Task: estimate the rev-vdW-DF2 result for B migration (outward) at NiSi2(111) (Si termination) (2.0 B atoms/nm², from its most stable site up to 2.58 Å deep to that on the surface) (remark: not checked against measurements; a host atom moved far off its site; metastable, as a structure with a displaced host atom lies lower; a lower route may have been missed; a lower minimum on the inner side makes the barrier from there higher; rough, as the saddle is mainly a motion of other atoms; the saddle leads to a state with a displaced host atom).
Answer: zero-point correction to the barrier -0.03 eV and rate prefactor (300 °C) 8.3e+12 s⁻¹

Task: estimate the rev-vdW-DF2 result for C diffusion toward the bulk at the N-terminated (10-11) face of ε-phase TaN (1.2 C atoms/nm², from its most stable site on the surface to that up to 2.15 Å deep) (remark: not checked against measurements; rough, as the saddle is mainly a motion of other atoms).
Answer: zero-point correction to the barrier 0 eV and rate prefactor (300 °C) 6.1e+12 s⁻¹